First-principles data

Crystal  Space group  Case  Theory  Remark  Result
monoclinic hafnium dioxide  -  v_O–Al_Hf, O site, CN = 4 (Hf), d_avg = 2.20 Å, M = 1 μB (q = 0), 0 μB (q = -1), metastable at q = 0  HSE  -  (-/0) CTL above the VBM 4.15 eV; (-/0) CTL below the CBM 1.57 eV
zinc-blende InP  F-43m  Be on In's site next to P on In's site, charge -1, Cs symmetry, local vibrational mode: the 4th highest of 13 found about its light atoms  r²SCAN  further local modes may be missing; the cell may be too small; may lie within the host's longitudinal optical band  harmonic vibrational frequency 353 1/cm